First-principles data

At the Boltzmann equation in PET-MAD, on a structure that the potential relaxed and DFT didn't level, YTaO4 (P2/c, no. 13) (temperature: 300) shows an off-diagonal share of the lattice thermal conductivity at 300 K in an MLIP-based BTE calculation of 4.85 %, a proportion of heat-carrying phonon scattering due to 4-phonon interactions at 300 K (Peierls-Boltzmann equation, machine-learning force field) of 3.3 %, a MLIP-BTE mean free path Λ_50 at 50% thermal conductivity accumulation at 300 K of 25.1 nm, a lattice thermal conductivity along the a axis at 300 K from the Boltzmann transport equation with a machine learning interatomic potential of 7.57 W/(m·K), a b-axis lattice thermal conductivity at 300 K (machine-learned interatomic potential, phonon BTE) of 4.83 W/(m·K) and a lattice contribution to the c-axis thermal conductivity at 300 K from Boltzmann transport theory with a machine learning potential (MLP) of 8.44 W/(m·K). At the linear response in PBEsol level, Nb5MoB12 (P6/mmm, no. 191) shows an electron-phonon coupling parameter λ_el-ph of 1.08. According to r2SCAN+DMFT at 600 K with no U on the anions, paramagnetic, from the conductivity under 0.5 eV, Ca2Ti3N5 (R-3m, no. 166) (double counting: following, bands: r2scan, kelvin: 600, wavelength: 5000) has a plasma energy ħω_p from σ_1(ω) below 0.5 eV in dynamical mean-field theory of 2.75 eV. At the strained cells' stresses (r2SCAN) level, MgZn3Sb4 (P21) (temperature: 900, bands: hse06, carriers: holes, doping: 19) shows an input longitudinal modulus for the AMSET calculation of 89 GPa.